DFT results

Ti2AuAgAl2 [P-6m2] / DFT-HSE06 / N(E) within ~0.2 eV of EF 0.618 states/eV per atom
rhombohedral Hf2Mn3Fe [R-3m, No. 166] / DFT-HSE06 / N(E) within ~0.2 eV of EF 0.305 states/eV per atom / DOS spin polarization near EF 54.76 % / max. atomic spin moment ms 3.819 Bohr magnetons
rhombohedral Zr3ON [R-3, No. 148] / HISS / N(E) within ~0.2 eV of EF 0.353 states/eV per atom
rhombohedral Y2InN [R-3m, No. 166] / DFT-r2SCAN / N(E) within ~0.2 eV of EF 0.499 states/eV per atom / avg. Fermi velocity vF 4.901 10⁵ m/s / free-carrier plasma energy averaged over all directions 4.132 eV / intraband plasma energy for polarisation parallel to the basal plane 4.619 eV / c-axis unscreened plasma energy 2.923 eV / direction-averaged ρλ 15.60 10⁻¹⁶ Ω m²
tetragonal TiCoAgCu [P4mm, No. 99], 8 GPa / r2SCAN+rVV10 / N(E) within ~0.2 eV of EF 0.858 states/eV per atom / avg. Fermi velocity vF 2.282 10⁵ m/s
SrHgSn [P63mc], +1% uniaxial strain along [0001] / r2SCAN+SOC / N(E) within ~0.2 eV of EF 0.121 states/eV per atom / energy difference ΔE with respect to the unstrained lattice 0.085 meV per atom / σ_uniaxial (tensile > 0) 0.084 GPa
tetragonal ordered Hf0.2Zr0.8 [I4/m, No. 87] / HSEsol / N(E) within ~0.2 eV of EF 1.106 states/eV per atom
tetragonal TaNbGe [I4mm, No. 107], in the unit cell of TaNbSn / r2SCAN+SOC / N(E) within ~0.2 eV of EF 0.463 states/eV per atom / avg. Fermi velocity vF 4.709 10⁵ m/s